Computed values

ωB97M-V/SMD//B3LYP-D4 with 12 explicit outer waters gives the reaction [VO(H2O)5]²⁺ + C3H2O4²⁻ ⇌ [VO(C3H2O4)(H2O)3] + 2 H2O in aqueous solution (ligand, in any protonation state: malonate) (remark: this method missed its lab check; the method's mean absolute error on like measurements is 2.5 log units; a structure keeps a stray imaginary mode) a log10 of the stability constant at 25 °C of 10.0 and a ΔG°_rxn(25 °C) of -57.2 kJ mol⁻¹.
harmonic transition-state theory on optB88-vdW//rev-vdW-DF2 gives *CH2N → *HCN + *H on the Si/Ti-terminated Ti5Si3(0001) facet (remark: the same calculation in rev-vdW-DF2 missed its lab check on barriers; the program warned about an electronic state) a lg(k_fwd/s⁻¹) at 200 °C of 8.7, a lg(k_fwd/s⁻¹) at 300 °C of 9.4, a lg(k_fwd/s⁻¹) at 400 °C of 9.9 and a log10 of the reverse reaction rate per site in s⁻¹ at unit coverages and 300 °C of -4.8.